Simulation summary

Task: estimate the r2SCAN+rVV10 result for a shorted capacitor of tetragonal (P42/nmc) Hf0.5Zr0.5O2 (100) between W(110) electrodes (8 cation planes thick, ordered alloy, clamped to the polar phase's lattice, pseudocubic indices, fourfold axis in the plane along the polar phase's long axis, bcc W strained to fit the film, abrupt single-domain model) (remark: not checked against measurements).
Answer: energy relative to the same capacitor with a polar film 66 meV per formula unit and part of the energy relative to the polar capacitor that comes from the two interfaces and the field 0.03 J/m²